Calculated properties

| compound | case | functional | remark | result |
|---|---|---|---|---|
| organosilicate glass (SiCOH) with one methyl group to three Si (modelled as Si30C10O55H30) | reaction Si-CH3 + NH3 → Si-NH2 + CH4 of one molecule with one Si-CH3 bond, at one 1.84 Å bond picked for a low transition state, with the attacked Si bonded to 3 O and 1 C, and the leaving C to 3 H and 1 Si at angles of 107°, 113° and 114° to the bond, with the molecule beside it, before it reacts | r2SCAN+rVV10 | the glass is a bond-switching model | Bader charge of the attacked Si 3.15 e; Bader charge of the leaving C -0.80 e; Bader charge of the molecule's N -1.21 e; Bader charge of the transferred H 0.41 e |
| amorphous SiOC (9 at.% C, no H, modeled as Si42C10O64) | reaction Si-O + NH3 → Si-NH2 + H-O of one molecule with one Si-O bond, at one 1.66 Å bond picked as typical, with the attacked Si bonded to 3 O and 1 C, and the leaving O to 2 Si at an angle of 129° to the bond, before the molecule comes | r2SCAN+rVV10 | the glass is a bond-switching model | Bader charge of the attacked Si 3.14 e; Bader charge of the leaving O -1.63 e |
| organosilicate glass (SiCOH) in porous form (methyl:Si = 2:3, cell formula Si27C18O45H54) | reaction Si-O + HBr → Si-Br + H-O of one molecule with one Si-O bond, at one 1.64 Å bond picked for a low transition state, with the attacked Si bonded to 3 O and 1 C, and the leaving O to 2 Si at an angle of 128° to the bond, before the molecule comes | r2SCAN+rVV10 | the glass is a bond-switching model | Bader charge of the attacked Si 3.14 e; Bader charge of the leaving O -1.64 e |
| hydrogenated amorphous silicon carbonitride (SiCN:H) with 39% H (modelled as Si36N22C28H54) | reaction Si-C + HF → Si-F + H-C of one molecule with one Si-C bond, at one 1.89 Å bond picked as typical, with the attacked Si bonded to 3 N and 1 C, and the leaving C to 2 H and 2 Si at angles of 107°, 110° and 115° to the bond, before the molecule comes | r2SCAN+rVV10 | the glass is a bond-switching model | Bader charge of the attacked Si 3.00 e; Bader charge of the leaving C -1.45 e |
| bond-switching model of amorphous SiO2 at normal density | reaction Si-O + HF → Si-F + H-O of one molecule with one Si-O bond, at one 1.64 Å bond picked for a low product, with the attacked Si bonded to 4 O, and the leaving O to 2 Si at an angle of 143° to the bond, at the transition state | r2SCAN+rVV10 | the glass is a bond-switching model | Bader charge of the attacked Si 3.26 e; Bader charge of the leaving O -1.56 e; Bader charge of the molecule's F -0.79 e; Bader charge of the transferred H 0.69 e |
| hydrogenated amorphous silicon carbide (SiC:H) with 42% H (modelled as Si40C44H60) | reaction Si-Si + HCl → Si-Cl + H-Si of one molecule with one Si-Si bond, at one 2.39 Å bond picked as typical, with the attacked Si bonded to 1 H, 2 C and 1 Si, and the leaving Si to 2 C and 2 Si at angles of 95°, 115° and 130° to the bond, at the transition state | r2SCAN+rVV10 | the glass is a bond-switching model; the highest of 2 saddles | Bader charge of the attacked Si 2.41 e; Bader charge of the leaving Si 1.42 e; Bader charge of the molecule's Cl -0.55 e; Bader charge of the transferred H -0.23 e |
| hydrogenated amorphous silicon, with 10% H (modelled as H12Si108) | reaction Si-H + HF → Si-F + H2 of one molecule with one Si-H bond, at one 1.49 Å bond picked as typical, with the attacked Si bonded to 2 H and 2 Si, and the leaving H to 1 Si, before the molecule comes | r2SCAN+rVV10 | a learned potential made the glass | Bader charge of the attacked Si 1.34 e; Bader charge of the leaving H -0.63 e |
| hydrogenated amorphous silicon nitride (SiN:H) with 20% H (modelled as Si44N62H26) | reaction Si-N + CH3OH → Si-OCH3 + H-N of one molecule with one Si-N bond, at one 1.74 Å bond picked as typical, with the attacked Si bonded to 1 H and 3 N, and the leaving N to 3 Si at angles of 111° and 126° to the bond, before the molecule comes | r2SCAN+rVV10 | the glass is a bond-switching model | Bader charge of the attacked Si 3.00 e; Bader charge of the leaving N -2.33 e |
| Si2N2O in the amorphous state | reaction Si-O + H2O → Si-OH + H-O of one molecule with one Si-O bond, at one 1.67 Å bond picked for a low product, with the attacked Si bonded to 2 O and 2 N, and the leaving O to 2 Si at an angle of 89° to the bond, in the product | r2SCAN+rVV10 | a learned potential made the glass; other bonds change too | Bader charge of the attacked Si 3.18 e; Bader charge of the leaving O -1.48 e; Bader charge of the molecule's O -1.51 e; Bader charge of the transferred H 0.65 e |
| amorphous SiOCN (hydrogen content 11 at.%, cell composition Si40O40N18C10H14) | reaction Si-N + H2O → Si-OH + H-N of one molecule with one Si-N bond, at one 1.76 Å bond picked as typical, with the attacked Si bonded to 2 O and 2 N, and the leaving N to 3 Si at angles of 119° and 124° to the bond, before the molecule comes | r2SCAN+rVV10 | the glass is a bond-switching model | Bader charge of the attacked Si 3.18 e; Bader charge of the leaving N -2.31 e |
| Si22C22O33H66 model of organosilicate glass (SiCOH) with a methyl-to-silicon ratio of 1 | reaction Si-O + HBr → Si-Br + H-O of one molecule with one Si-O bond, at one 1.64 Å bond picked for a low transition state, with the attacked Si bonded to O at 1.61, O at 1.64, O at 1.64 and C at 1.84 Å, and the leaving O to 2 Si at an angle of 127° to the bond, before the molecule comes | r2SCAN+rVV10 | the glass is a bond-switching model | Bader charge of the attacked Si 3.15 e; Bader charge of the leaving O -1.64 e |
| borosilicate glass with four B to 15 Si (modelled as Si30B8O72) | reaction Si-O + H2O → Si-OH + H-O of one molecule with one Si-O bond, at one 1.63 Å bond picked as typical, with the attacked Si bonded to 4 O, and the leaving O to 2 Si at an angle of 140° to the bond, in the product | r2SCAN+rVV10 | the glass is a bond-switching model | Bader charge of the attacked Si 3.26 e; Bader charge of the leaving O -1.48 e; Bader charge of the molecule's O -1.50 e; Bader charge of the transferred H 0.68 e |
| amorphous Si46N32C26H28 (SiCN:H, [H] = 21 at.%) | reaction Si-C + HF → Si-F + H-C of one molecule with one Si-C bond, product configuration for scission of one 1.91 Å bond selected as typical, originally with 2 N and 2 C on the attacked Si and 1 H and 3 Si on the outgoing C, whose other bonds lay at 97°, 112° and 127° to it | r2SCAN+rVV10 | the glass is a bond-switching model | Bader charge of the attacked Si 2.99 e; Bader charge of the leaving C -1.32 e; Bader charge of the molecule's F -0.87 e; Bader charge of the transferred H -0.08 e |
| amorphous SiO_x (x = 1.75) in a supercell of composition Si40O70 | reaction Si-Si + HF → Si-F + H-Si of one molecule with one Si-Si bond, at one 2.32 Å bond picked as typical, with the attacked Si bonded to 3 O and 1 Si, and the leaving Si to 2 O and 2 Si at angles of 106°, 106° and 117° to the bond, before the molecule comes | r2SCAN+rVV10 | the glass is a bond-switching model | Bader charge of the attacked Si 2.26 e; Bader charge of the leaving Si 1.89 e |
| amorphous organosilicate dielectric (SiCOH) with a CH2 bridge fraction of 0.25 (model composition Si32C16O48H32) | reaction Si-O + H2 → Si-H + H-O of one molecule with one Si-O bond, in the activated complex for reaction at Si in 4-fold O coordination, cleaving a typical 1.63 Å bond to O that links 2 Si at an angle of 128° | r2SCAN+rVV10 | the glass is a bond-switching model | Bader charge of the attacked Si 3.21 e; Bader charge of the leaving O -1.53 e; Bader charge of the molecule's attacking H -0.52 e; Bader charge of the transferred H 0.46 e |
| HfSiO4 in the amorphous state | reaction Si-O + H2 → Si-H + H-O of one molecule with one Si-O bond, at one 1.59 Å bond picked for a low transition state, with the attacked Si bonded to 4 O, and the leaving O to 1 Si and 1 Hf at an angle of 103° to the bond, with the molecule beside it, before it reacts | r2SCAN+rVV10 | a learned potential made the glass | Bader charge of the attacked Si 3.23 e; Bader charge of the leaving O -1.46 e; Bader charge of the molecule's attacking H -0.01 e; Bader charge of the transferred H 0.02 e |
| Al2SiO5 in the amorphous state | reaction Si-O + NH3 → Si-NH2 + H-O of one molecule with one Si-O bond, transition-state structure at a typical bond of length 1.61 Å, where the Si under attack has 4 O neighbors and the departing O has 1 Si and 1 Al, at 150° to the bond | r2SCAN+rVV10 | a learned potential made the glass; other bonds change too; the highest of 2 saddles; the attacked bond doesn't fully break; a higher saddle may lie on the way | Bader charge of the attacked Si 3.24 e; Bader charge of the leaving O -1.52 e; Bader charge of the molecule's N -1.59 e; Bader charge of the transferred H 0.62 e |
| ZrSiO4 in the amorphous state | reaction Si-O + H2O → Si-OH + H-O of one molecule with one Si-O bond, at one 1.67 Å bond picked as typical, with the attacked Si bonded to 4 O, and the leaving O to 1 Si and 2 Zr at angles of 126° and 129° to the bond, in the product | r2SCAN+rVV10 | a learned potential made the glass; other bonds change too; the attacked bond doesn't fully break | Bader charge of the attacked Si 3.23 e; Bader charge of the leaving O -1.45 e; Bader charge of the molecule's O -1.42 e; Bader charge of the transferred H 0.65 e |
| fluorosilicate glass (SiOF) with 7% F (modelled as Si36F8O68) | reaction Si-F + HCl → Si-Cl + HF of one molecule with one Si-F bond, at one 1.58 Å bond picked as typical, with the attacked Si bonded to F at 1.58, O at 1.60, O at 1.60 and O at 1.63 Å, and the leaving F to 1 Si, in the product | r2SCAN+rVV10 | the glass is a bond-switching model | Bader charge of the attacked Si 3.20 e; Bader charge of the molecule's Cl -0.74 e |
| SiN:H (Si-rich, amorphous, H content 13 at.%, model Si52N56H16) | reaction Si-N + H2O → Si-OH + H-N of one molecule with one Si-N bond, at one 1.81 Å bond picked for a low product, with the attacked Si bonded to 1 H, 2 N and 1 Si, and the leaving N to 3 Si at angles of 107° and 133° to the bond, in the product | r2SCAN+rVV10 | the glass is a bond-switching model | Bader charge of the attacked Si 2.34 e; Bader charge of the leaving N -1.97 e; Bader charge of the molecule's O -1.44 e; Bader charge of the transferred H 0.44 e |
| Si4O5N2 in the amorphous state | reaction Si-N + HF → Si-F + H-N of one molecule with one Si-N bond, at one 1.71 Å bond picked as typical, with the attacked Si bonded to 1 O and 3 N, and the leaving N to 3 Si at angles of 113° and 119° to the bond, before the molecule comes | r2SCAN+rVV10 | a learned potential made the glass | Bader charge of the attacked Si 3.13 e; Bader charge of the leaving N -2.32 e |
| Si36O75H6 model of amorphous SiO2 with a 1:6 OH-to-Si ratio | reaction Si-OH + H2O → Si-OH + H2O of one molecule with one Si-OH bond, at one 1.62 Å bond picked for a low product, with the attacked Si bonded to 4 O, and the leaving O to 1 H and 1 Si at an angle of 116° to the bond, before the molecule comes | r2SCAN+rVV10 | the glass is a bond-switching model | Bader charge of the attacked Si 3.26 e; Bader charge of the leaving O -1.44 e |
| Hf2Si2O5N2 in the amorphous state | reaction Si-O + H2O → Si-OH + H-O of one molecule with one Si-O bond, at one 1.7 Å bond picked as typical, with the attacked Si bonded to 3 O and 1 N, and the leaving O to 2 Si and 1 Hf at angles of 121° and 127° to the bond, with the molecule beside it, before it reacts | r2SCAN+rVV10 | a learned potential made the glass; other bonds change too | Bader charge of the attacked Si 3.20 e; Bader charge of the leaving O -1.63 e; Bader charge of the molecule's O -1.38 e; Bader charge of the transferred H 0.65 e |
| Si32P4O74 supercell representing PSG with Si/P = 8 | reaction Si-O + NH3 → Si-NH2 + H-O of one molecule with one Si-O bond, host alone without the guest molecule, one representative 1.62 Å bond in a 131° Si–O–Si linkage, with 4 O ligands on the Si to be attacked and 2 Si on the leaving O | r2SCAN+rVV10 | the glass is a bond-switching model | Bader charge of the attacked Si 3.26 e; Bader charge of the leaving O -1.62 e |
| amorphous SiBCN (hydrogen content 8 at.%, cell composition Si28B24N54C8H10) | reaction Si-C + H2O → Si-OH + H-C of one molecule with one Si-C bond, at one 2.01 Å bond picked as typical, with the attacked Si bonded to 2 N and 2 C, and the leaving C to 4 Si at angles of 91°, 115° and 117° to the bond, with the molecule beside it, before it reacts | r2SCAN+rVV10 | the glass is a bond-switching model | Bader charge of the attacked Si 2.95 e; Bader charge of the leaving C -2.59 e; Bader charge of the molecule's O -1.45 e; Bader charge of the transferred H 0.62 e |